Bi2Ge2O7 (C2/m) by hybrid DFT (HSE06) → calculated band gap 3.16 eV